DFT-LDA predicts that Ti3Si2 (P4/mbm) has an average DOS within approximately ±0.4 eV of the Fermi level of 0.807 states/eV per atom. HSE06 hybrid DFT predicts that ZnNi4Co6Si19 (C2) has an average DOS within approximately ±0.4 eV of the Fermi level of 0.215 states/eV per atom. r2SCAN meta-GGA gives Hf4Ti4Ni3Pd (Pm) an average DOS within approximately ±0.4 eV of the Fermi level of 0.849 states/eV per atom and an excess enthalpy over a mechanical mixture of Pnma HfTiNi and Pnma HfTiPd of 3.481 meV per atom. HSE12s gives V_Nb^{0} (site 2 of 3) in ordered Ta0.375Nb0.625 (P4/mmm) (32-atom cell) an average DOS within approximately ±0.4 eV of the Fermi level of 1.165 states/eV per atom. DFT-LDA predicts that Sb_Al in B2 AlRu (Pm-3m) (6.25% Sb) has an average DOS within approximately ±0.4 eV of the Fermi level of 0.718 states/eV per atom. HSE06 hybrid DFT predicts that Mn_Nb in 2H-NbS2 (1 in 8) (remark: doubtful: the cells may be in different spin or electronic states, so their differences needn't come from the stated change) has an average DOS within approximately ±0.4 eV of the Fermi level of 0.227 states/eV per atom, a near-E_F spin polarization of -61.72 % and a total spin magnetic moment of the cell of 3.735 μB. HSE06 hybrid DFT gives Ti_V in body-centered cubic V (1 in 32) an average DOS within approximately ±0.4 eV of the Fermi level of 1.227 states/eV per atom. HSE06 hybrid DFT predicts that V_Cu^{0} in CuIr2Ta (P4/mmm) (32-atom cell) has an average DOS within approximately ±0.4 eV of the Fermi level of 0.159 states/eV per atom. mBEEF gives Zr3Co2Ge4 (C2/m) an average DOS within approximately ±0.4 eV of the Fermi level of 0.585 states/eV per atom. r2SCAN-L gives Fe_Cr (site 2 of 4) in GaCr8Ta3 (P3m1) (1 in 24) an average DOS within approximately ±0.4 eV of the Fermi level of 0.827 states/eV per atom. SCAN+rVV10 gives La2Ni4AgP3 (P-4m2) an average DOS within approximately ±0.4 eV of the Fermi level of 0.538 states/eV per atom. MS1 gives delta′-Ti2N (I4_1/amd) an average DOS within approximately ±0.4 eV of the Fermi level of 0.448 states/eV per atom. DFT (PBEsol) predicts that Os3UB2 (P6/mmm) has an average DOS within approximately ±0.4 eV of the Fermi level of 0.786 states/eV per atom, a near-E_F spin polarization of 23.27 % and a largest atomic spin magnetic moment of 1.138 μB. r2SCAN+D3(BJ)-ATM+SOC predicts that V_Ir^{0} in Zn4PdIr2 (I4/mmm) (28-atom cell) has an average DOS within approximately ±0.4 eV of the Fermi level of 0.298 states/eV per atom. HSE12s predicts that V_Ba^{0} in Al3Ga4MgBa2 (P-4m2) (30-atom cell) has an average DOS within approximately ±0.4 eV of the Fermi level of 0.319 states/eV per atom. HLE17 gives Nb_Ga in GaV2C MAX phase (1 in 8) an average DOS within approximately ±0.4 eV of the Fermi level of 0.671 states/eV per atom. DFT (PBEsol) gives Co2Ga2Sn (P-3m1) an average DOS within approximately ±0.4 eV of the Fermi level of 0.738 states/eV per atom. rMS-RPBEl predicts that a neutral Pt vacancy in Ca2PtGe2 (C2/m) (30-atom cell) has an average DOS within approximately ±0.4 eV of the Fermi level of 0.418 states/eV per atom. DFT (PBEsol) gives GaIn3P2Sb2 (Pm) an average DOS within approximately ±0.4 eV of the Fermi level of 0.117 states/eV per atom. DFT-LDA predicts that Al substituting for Ge (4-fold site) in Y2Co4GaGe3 (C222) (1 in 9) has an average DOS within approximately ±0.4 eV of the Fermi level of 0.807 states/eV per atom. HSE06 hybrid DFT predicts that Pb substituting for Bi in Y4GeBiSe2 (P2/m) (1 in 4) has an average DOS within approximately ±0.4 eV of the Fermi level of 0.212 states/eV per atom. AM05 gives Ta_Cu^{0} in Cu2TaTiGe4 (P4mm) (32-atom cell) an average DOS within approximately ±0.4 eV of the Fermi level of 0.333 states/eV per atom. r2SCAN+SOC predicts that V_Cu^{0} (site 2 of 4) in Cu8YMg3 (Cm) (36-atom cell) has an average DOS within approximately ±0.4 eV of the Fermi level of 0.450 states/eV per atom. HSE06 hybrid DFT gives Ni6Pt3Co5 (P3m1) (remark: doubtful: the cells may be in different spin or electronic states, so their differences needn't come from the stated change) an average DOS within approximately ±0.4 eV of the Fermi level of 0.437 states/eV per atom, a near-E_F spin polarization of -45.38 % and a largest atomic spin magnetic moment of 2.220 μB.